Computed values

PBEsol, with the gap widened to HSE06's predicts that CdBe5Se6 (#157) (carriers: holes) has a high-frequency dielectric constant with the band gap corrected to the HSE06 value of 5.7 and a static dielectric constant with the band gap corrected to the HSE06 value of 7.9.
PBEsol, with the gap widened to HSE06's predicts that zinc-blende BP (F-43m) has a high-frequency dielectric constant with the band gap corrected to the HSE06 value of 8.3 and a static dielectric constant with the band gap corrected to the HSE06 value of 8.4.
PBEsol, with the gap widened to HSE06's gives boron monosulfide (#164) (carriers: electrons) a high-frequency dielectric constant with the band gap corrected to the HSE06 value of 5.7 and a static dielectric constant with the band gap corrected to the HSE06 value of 6.0.
PBEsol, with the gap widened to HSE06's predicts that TmAgSe2 (#164) (carriers: holes) (remark: 4f levels left out) has a high-frequency dielectric constant with the band gap corrected to the HSE06 value of 8.9 and a static dielectric constant with the band gap corrected to the HSE06 value of 43.3.
PBEsol, with the gap widened to HSE06's predicts that calcium stannate (#148) (carriers: electrons) has a high-frequency dielectric constant with the band gap corrected to the HSE06 value of 3.5 and a static dielectric constant with the band gap corrected to the HSE06 value of 10.9.
PBEsol, with the gap widened to HSE06's gives Bi2O2S (Pnnm) (carriers: holes) a high-frequency dielectric constant with the band gap corrected to the HSE06 value of 9.1 and a static dielectric constant with the band gap corrected to the HSE06 value of 153.1.
PBEsol, with the gap widened to HSE06's gives ordered In0.25Al0.75Sb (#215) a high-frequency dielectric constant with the band gap corrected to the HSE06 value of 11.0 and a static dielectric constant with the band gap corrected to the HSE06 value of 12.5.
PBEsol, with the gap widened to HSE06's predicts that α-tin selenide (carriers: electrons) has a high-frequency dielectric constant with the band gap corrected to the HSE06 value of 14.1 and a static dielectric constant with the band gap corrected to the HSE06 value of 26.5.